Calculated properties

We ran r2SCAN on O diffusion along the Σ9 (114)[1-10] symmetric tilt grain boundary in fcc Au (remark: this method missed its lab check) and found that its energy difference between substitutional O and the most stable state of O there is 0.28 eV and its energy of interstitial O above the most favourable O configuration there is 0.00 eV.
When intergranular diffusion of O along the Σ5 (001) twist grain boundary of fcc Cu is calculated with RPBE (remark: the same calculation in r2SCAN missed its lab check), the energy difference between substitutional O and the most stable state of O there is 0.32 eV and the energy of interstitial O above the most favourable O configuration there is 0.00 eV.